amorphous In-Zn oxide (In:Zn = 5:1), In atom (bonded to 5 O; 3.66 Å from the defect) at an O vacancy (charge 0; the missing O was bonded to 4 In; nearest metals In at 1.8 Å, In at 2.0 Å, In at 2.8 Å, In at 2.8 Å and In at 3.7 Å); DFT-r2SCAN (remark: not checked against measurements; a learned potential made the glass; the structure isn't a minimum in HSE06; it may ionize in a larger cell; includes a lasting rearrangement of the glass; with the core hole its sign may differ); initial-state In 1s binding energy relative to the average for indium in the defect-free film: 0.04 eV; initial-state ΔBE(In 1s) vs. the same atom without the defect: -0.34 eV